Computed values

According to DD-r2SCAN, Mg on Hf's site next to Y on Hf's site in monoclinic HfO2 (P21/c) (in its lowest form at each charge) (remark: not checked against measurements) has a defect relaxation volume in charge state -1 at E$_{F}$ = E$_{VBM}$ of 8.3 Å3, a relaxation volume ΔV$_{rel}$ of the -1 charge state, Fermi energy at the conduction band edge of 7.1 Å3, a rate of change of the formation energy with equibiaxial tensile strain in (001), charge -1, Fermi level at the top of the valence band of -159 meV/% and a linear coefficient of E$_{f}$(ε) for uniaxial stress in the [100] direction, ε > 0 in tension, charge state -1, ε$_{F}$ at the VBM of -157 meV/%. According to DD-r2SCAN, aluminum-site gallium neighboring an oxygen monovacancy in α-Al$_{2}$O$_{3}$ (R-3c) (in its lowest form at each charge) (remark: not checked against measurements) has a defect relaxation volume in charge state +2 at E$_{F}$ = E$_{VBM}$ of 6.0 Å3, a relaxation volume ΔV$_{rel}$ of the +2 charge state, Fermi energy at the conduction band edge of 22.1 Å3, a rate of change of the formation energy with equibiaxial tensile strain in (001), charge +2, Fermi level at the top of the valence band of -11 meV/%, a dE_f/dε for uniaxial stress ∥ [100] (ε > 0 in tension, q = +2, E$_{F}$ = E$_{VBM}$, min. over orientations) of -14 meV/% and a formation energy change per unit tensile strain under [100] uniaxial stress, highest value over orientations, q = +2, E$_{F}$ at the valence band maximum of 3 meV/%. According to r2SCAN, silicon-site aluminum neighboring an oxygen interstitial defect in 4H-SiC (in its lowest form at each charge) (remark: not checked against measurements) has a relaxation volume in charge state 0 of 13.1 Å3, a strain derivative of the formation energy in charge state 0 under tensile biaxial strain in the (001) plane of -288 meV/%, a rate of change of the formation energy with uniaxial-stress tensile strain along [100], q = 0, lowest value over orientations of -140 meV/% and a highest slope of formation energy vs. tensile strain among defect orientations, uniaxial stress along [100], charge 0 of -67 meV/%. According to r2SCAN, gallium-site beryllium neighboring gallium-site beryllium in wurtzite GaN (P6$_{3}$mc) (in its lowest form at each charge) (remark: not checked against measurements) has a defect relaxation volume in charge state -1 at E$_{F}$ = E$_{VBM}$ of -10.6 Å3, a relaxation volume ΔV$_{rel}$ of the -1 charge state, Fermi energy at the conduction band edge of -16.4 Å3, a rate of change of the formation energy with equibiaxial tensile strain in (001), charge -1, Fermi level at the top of the valence band of 279 meV/%, a dE_f/dε for uniaxial stress ∥ [100] (ε > 0 in tension, q = -1, E$_{F}$ = E$_{VBM}$, min. over orientations) of 93 meV/% and a formation energy change per unit tensile strain under [100] uniaxial stress, highest value over orientations, q = -1, E$_{F}$ at the valence band maximum of 97 meV/%.